First-principles data

formula; space group; system; functional; result; observed
tetragonal Rb4OI2; I4/mmm; -; r2SCAN meta-GGA; "ρ 3.60 g/cm3; E_hull (compound itself excluded from the hull) -6 meV/atom; energy of cohesion 2.67 eV/atom"; -
MnTi2O4; I41/a; -; r2SCAN+U+rVV10; "ρ 4.41 g/cm3; E_hull (compound itself excluded from the hull) -3 meV/atom"; MnTi2O4 (spinel, Fd-3m): density = 4.37 g/cm³ (pycnometry)
rhombohedral Li11Sr2Ga6; R-3m; -; r2SCAN meta-GGA; "ρ 3.07 g/cm3; E_hull (compound itself excluded from the hull) 48 meV/atom; energy of cohesion 2.27 eV/atom; Fermi-level density of states 0.33 per eV per atom"; -
cubic ZrOsSb; F-43m; -; GGA-PBE; "ρ 10.33 g/cm3; E_hull (compound itself excluded from the hull) 123 meV/atom; energy of cohesion 6.13 eV/atom; Fermi-level density of states 1.41 per eV per atom"; -
cubic Cs8Te3; Pm-3m; -; r2SCAN meta-GGA; "ρ 3.22 g/cm3; E_hull (compound itself excluded from the hull) 35 meV/atom; energy of cohesion 2.10 eV/atom"; -
rhombohedral CsLaS2; R-3m; -; r2SCAN+rVV10; "ρ 4.32 g/cm3; E_hull (compound itself excluded from the hull) -128 meV/atom; energy of cohesion 4.98 eV/atom"; -
orthorhombic Ba3Ge4C2; Ibam; -; r2SCAN+rVV10; "ρ 4.98 g/cm3; E_hull (compound itself excluded from the hull) 68 meV/atom; energy of cohesion 4.74 eV/atom"; -
Cs2TiS4; C2/c; -; r2SCAN+rVV10; "ρ 3.69 g/cm3; E_hull (compound itself excluded from the hull) 11 meV/atom; energy of cohesion 4.11 eV/atom"; -
orthorhombic Mn2NiGe2; Pnma; -; r2SCAN meta-GGA; "ρ 7.21 g/cm3; energy of cohesion 4.00 eV/atom; Fermi-level density of states 0.265 per eV per atom"; -
hexagonal CaU3Sb2Te3; P6_3/mcm; -; r2SCAN+rVV10; "ρ 9.00 g/cm3; E_hull (compound itself excluded from the hull) 140 meV/atom; energy of cohesion 4.67 eV/atom; Fermi-level density of states 0.28 per eV per atom"; -
CsTiBr3; P-6m2; -; r2SCAN+rVV10; "ρ 4.46 g/cm3; energy of cohesion 3.72 eV/atom"; -
rhombohedral LiCo(CO3)2; R-3; -; r2SCAN+U; "ρ 3.62 g/cm3; E_hull (compound itself excluded from the hull) 4 meV/atom"; -
cubic Yb4Bi3; I-43d; -; GGA-PBE; "ρ 10.00 g/cm3; E_hull (compound itself excluded from the hull) -87 meV/atom; energy of cohesion 2.88 eV/atom; Fermi-level density of states 1.92 per eV per atom"; -
orthorhombic NiSn3; Cmce; -; r2SCAN meta-GGA; "ρ 8.08 g/cm3; E_hull (compound itself excluded from the hull) 85 meV/atom; energy of cohesion 3.63 eV/atom; Fermi-level density of states 0.37 per eV per atom"; -
antiperovskite Mn3RhN; Pm-3m; -; r2SCAN meta-GGA; "ρ 7.73 g/cm3; E_hull (compound itself excluded from the hull) -28 meV/atom; energy of cohesion 4.50 eV/atom; Fermi-level density of states 0.39 per eV per atom"; -
HoAg2In; Fm-3m; -; r2SCAN meta-GGA; "ρ 9.95 g/cm3; E_hull (compound itself excluded from the hull) -33 meV/atom; Fermi-level density of states 0.33 per eV per atom"; -
rhombohedral Lu3InO6; R3; -; r2SCAN+U; "ρ 9.11 g/cm3; E_hull (compound itself excluded from the hull) 51 meV/atom"; -
PdCuAuZn; P4/nmm; -; r2SCAN meta-GGA; "ρ 12.60 g/cm3; energy of cohesion 3.49 eV/atom; Fermi-level density of states 0.265 per eV per atom"; -
monoclinic SbAs3Se6; P2_1; -; DFT-LDA; "ρ 5.81 g/cm3; Fermi-level density of states 0.02 per eV per atom"; -
orthorhombic NbRe2B6; Cmcm; -; r2SCAN meta-GGA; "ρ 10.33 g/cm3; E_hull (compound itself excluded from the hull) 143 meV/atom; energy of cohesion 6.93 eV/atom; Fermi-level density of states 0.24 per eV per atom"; -
cubic Cs2AgScF6; Fm-3m; -; r2SCAN meta-GGA; "ρ 4.90 g/cm3; E_hull (compound itself excluded from the hull) -36 meV/atom; energy of cohesion 4.57 eV/atom"; -
orthorhombic RhO(OH) (rhodium(III) oxide hydroxide); Pmn2_1; -; PBE+D3; ρ 6.83 g/cm3; -
RbBiO2; C2/c; -; r2SCAN+rVV10; "ρ 6.62 g/cm3; energy of cohesion 3.78 eV/atom"; -
spinel magnesium orthogermanate; -; -; r2SCAN+rVV10; "ρ 4.42 g/cm3; energy of cohesion 5.35 eV/atom"; density = 4.389 g/cm³ (spinel, single crystal, 298 K)
tetragonal PbHg2F4; P4/nmm; -; r2SCAN meta-GGA; "ρ 9.27 g/cm3; E_hull (compound itself excluded from the hull) 38 meV/atom; energy of cohesion 2.87 eV/atom"; -
trigonal Ba2PtCl2; P-3m1; -; GGA-PBE; "ρ 5.32 g/cm3; E_hull (compound itself excluded from the hull) 130 meV/atom; energy of cohesion 4.20 eV/atom"; -
orthorhombic IrOsO4; Pmmm; -; GGA-PBEsol; "ρ 11.74 g/cm3; Fermi-level density of states 0.44 per eV per atom"; -
LaAuZn; P63/mmc; -; r2SCAN meta-GGA; "ρ 9.54 g/cm3; energy of cohesion 3.67 eV/atom; Fermi-level density of states 0.634 per eV per atom"; -
monoclinic Ta5S8; P2/m; NSP calculation; r2SCAN+rVV10; "ρ 8.26 g/cm3; energy of cohesion 6.32 eV/atom; Fermi-level density of states 0.212 per eV per atom"; -
rhombohedral AgBi3Te3S2; R3m; -; GGA-PBE; "ρ 6.93 g/cm3; E_hull (compound itself excluded from the hull) 25 meV/atom; energy of cohesion 2.85 eV/atom"; -
hexagonal BaSrMn2O6; P6_3/mmc; -; r2SCAN+U; ρ 5.84 g/cm3; -
monoclinic PI4Cl3; Cm; -; r2SCAN+D4; ρ 3.26 g/cm3; -